An O atom (neighbours Zn at 2.04 Å (which has 4 O), Zn at 2.09 Å (4 O), Zn at 2.09 Å (4 O), In at 2.18 Å (5 O); 2.44 Å from the defect) at interstitial H (charge 0; as H on metal; nearest metals Zn at 1.7 Å, In at 2.2 Å, Zn at 2.5 Å, Ga at 2.8 Å and In at 3.1 Å) in amorphous InGaZnO4 with a low mass density of 5.24 g cm⁻³ was studied in HSE06 on r2SCAN geometries (remark: a learned potential made the glass; the structure isn't a minimum in HSE06; this form is never the stable one in HSE06), where its Fermi contact coupling A_iso of ¹⁷O equals -39.2 MHz, its principal value of A(¹⁷O) with the smallest magnitude equals -12.8 MHz, its ¹⁷O hyperfine principal value (intermediate in magnitude) equals -13.1 MHz and its largest-magnitude principal component of the oxygen-17 hyperfine interaction equals -91.8 MHz.